Calculated properties

Task: estimate the PET-MAD-S 1.6 (machine-learned potential) result for a V<sub>Zr</sub> (q = 0) center (site 1 of 2) in ordered Zr<sub>0.5</sub>Ti<sub>0.5</sub>N (No. 65) (32-atom supercell, elemental reference states).
Answer: E<sub>f</sub> 2.81 eV

Q: What does vdW-DF-cx give for a neutral Bi-on-Ge antisite in GeBi2Te4 (R-3m) (28-atom cell, from the pure elements)?
A: The E<sub>f</sub> is 0.35 eV.

Task: estimate the r²SCAN result for a neutral H vacancy in NaHS (P21/m) (36-atom cell, from the pure elements).
Answer: E<sub>f</sub> 1.52 eV

Task: estimate the WC result for a V<sub>N</sub> (q = 0) center (site 1 of 2) in beta-trisilicon tetranitride (28-atom supercell, Si-rich conditions) (remark: doubtful: it includes the strain energy of another functional's geometry).
Answer: E<sub>f</sub> 3.35 eV